r²SCAN-D4/SMD//B3LYP-D4 gives the aqueous cleavage of the Si-O bond of Si(OH)2-O in the ring Si(OH)2O(SiH2O)4 (a cluster model of SiO2) by HF2⁻ with NH4⁺ (associative reaction path, 1 M etchant as a preformed complex, 3 added explicit waters) (remark: this method missed its lab check; the change with temperature is unreliable) a log10 k (Eyring, per bond, k in s⁻¹, 80 °C, 1 M preassociated etchant) of 5.6.
hybrid DFT (HSE06) gives Ga vacancy (V_Ga) near the heterojunction of pseudomorphic Al0.25Ga0.75N with GaN(0001) (3.6 Å deep in GaN from interface 1, the Ga-polar (0001) face of GaN in contact with Al0.25Ga0.75N, 4-fold N coordinated) (remark: one site in one model; the defect moves or rebonds away from this site; this method missed its lab check; includes rebonding) a mass-weighted distortion ΔQ (+3/0) of 11.7 amu^½ Å.
rev-vdW-DF2//r²SCAN+rVV10 predicts that the etch step (*Ge)GeF3 → *GeF + GeF2(g) (GeF2 leaving; once the site has reacted with 2 HF) on germanium (100) surface in the 2×1 reconstruction with one hydrogen atom at each end of every dimer (supercell cross-section 1.28 nm²) (remark: r2SCAN+rVV10 missed its lab check on barriers) has an energy barrier of 0.75 eV and a largest forward energy span between any two states of the reaction profile, including desorption of 0.87 eV.
r²SCAN on r²SCAN+rVV10 geometries gives a surface W atom (bonded to 10 W, and to O of the adsorbate; 0.1 Å above the adsorbate-free surface's top heavy atom) beside intact adsorbed H2O2 on bare W(110) slab (θ = 0.88 nm⁻²) (remark: at best metastable, as a reacted form is lower) a Bader charge on W in the ground state of 0.21 e and a Bader atomic charge q(W) in the core-hole final state, hole charge counted of -0.37 e.
DFT (r2SCAN) gives AlP (F-43m) with a substitutional magnesium concentration of 1.5×10²¹ cm⁻³ (6.25% of the aluminum sublattice) (non-SOC calculation, ordered array of neutral impurities, host at its undoped r2SCAN lattice constants) (remark: not checked against measurements) an EV − EF (undoped host with the same number of holes in jellium) of 0.206 eV.
PBEsol ΔSCF on r²SCAN geometries gives a substitutional Ga impurity at the Zn site neighboring a substitutional Ag impurity at the Zn site (Ga_Zn–Ag_Zn) in wurtzite ZnO (charge 0, atom: Ag with 4 O at 2.24 to 2.37 Å, part of the defect) (remark: such values missed their lab check, which had only other elements) an Ag 3d core-level binding energy shift relative to substitutional Ag on the Zn site in charge state -1 of 0.48 eV.
DFT (r2SCAN) predicts that an O atom (bonded to 2 In and 1 Ga; 3.69 Å from the defect) at interstitial H (charge -1; as a hydroxyl; nearest metals Ga at 2.3 Å, Ga at 2.5 Å, Ga at 2.5 Å, Ga at 2.6 Å and In at 3.0 Å) in amorphous InGaO_x (In/Ga = 1/2) (remark: such values missed their lab check; a learned potential made the glass; metals trap two of the electrons, and in HSE06 such forms are almost never as stable as charge +1; includes a lasting rearrangement of the glass) has a nuclear quadrupole coupling constant C_Q of ¹⁷O of 5.13 MHz and a ηQ of 0.25.
HSE06+D3(BJ)//r²SCAN+rVV10 predicts that cluster of 4 Nb atoms on freestanding single-layer MoS2 with one S vacancy per 16 top-layer S sites (unreacted with the surface) (remark: the same calculation in r2SCAN+rVV10 missed its lab check; rests on an intact structure that is metastable against reacting with the surface; the flat form isn't level) has a flat-lying to heaped or upright conversion energy of 0.88 eV.